Calculated properties

DFT (r2SCAN) predicts that Fe2CrAl in P4/mmm has a resistivity times mean free path along worst axis of 12.8 ×10⁻¹⁶ Ω m².
DFT (r2SCAN) gives Ir7Si in #225 a formation energy of -0.1 eV/atom.
DFT (r2SCAN) gives Zn9Cu2Zr in #191 a nearest neighbours (Cu–Zn) of 2.42 Å and a nearest neighbours (Zr–Zr) of 2.82 Å.
r2SCAN+rVV10 predicts that Ho2LaCs3Se6 in #12 has a volume of 33 Å³/atom.
DFT (r2SCAN) gives Al3LaSrO7 in #35 a mean Bader basin volume (Sr) of 16.9 Å³, a mean Bader basin volume (La) of 18.8 Å³, a mean Bader basin volume (Al) of 3.5 Å³ and a mean Bader basin volume (O) of 16.7 Å³.
r2SCAN+rVV10 predicts that RbCrTe2 in P-3m1 has a volume of 31 Å³/atom.
DFT (r2SCAN) gives ZnAgMg2 in #123 a formation energy of -0.1 eV/atom.
DFT (r2SCAN) predicts that beta-Y2NCl3 has an electrons per atom (filled shells, Y 4d) of 1.5, a band centre from the valence band top (filled shells, Y 4d) of -2.69 eV, an electrons per atom (filled shells, N 2p) of 4.2, a band centre from the valence band top (filled shells, N 2p) of -1.01 eV, an electrons per atom (filled shells, Cl 3p) of 5.4 and a band centre from the valence band top (filled shells, Cl 3p) of -3.36 eV.